At the PBEsol level, Ni3IrSi4 (nickel iridium silicide) (space group Pm) shows a formation energy of -0.63 eV/atom. At the MACE-MPA-0 (machine-learned potential) level, In6SbAs5 (space group P31m) shows a formation energy of -0.23 eV/atom. At the PET-MAD-S 1.6 (machine-learned potential) level, ordered Ge1.5Sn1.5N4 (space group P-6) shows a formation energy of 0.05 eV/atom. According to r²SCAN+rVV10, LaBiO2I2 (space group P4mm) has a formation energy of -2.22 eV/atom. According to optB88-vdW, a two-dimensional (2D) nanosheet of ordered W0.5Mo0.5Te0.5Se1.5 has a formation energy of -0.36 eV/atom. At the PBE level, PdNiGe (palladium nickel germanide) (space group Pmn2_1) (remark: doubtful: it includes the strain energy of another functional's geometry) shows a formation energy of -0.34 eV/atom. According to PBE, Ag5Al (space group P2/m) has a formation energy of -0.04 eV/atom. According to PBEsol, Rh3Co2Ni intermetallic (space group R32) has a formation energy of 0.07 eV/atom. At the PET-OMat-S (machine-learned potential) level, IrPd2Ni3Si3 (space group Amm2) shows a formation energy of -0.60 eV/atom. At the PBE+D3(BJ) level, In6Se5S (space group Cm) shows a formation energy of -0.50 eV/atom. According to PBEsol, Na2Be2O3 (sodium beryllium oxide) (space group P2_1/c) has a formation energy of -2.16 eV/atom. At the MACE-MPA-0 (machine-learned potential) level, ordered Mg0.5Zn0.5Ga2O4 (space group F-43m) shows a formation energy of -2.11 eV/atom.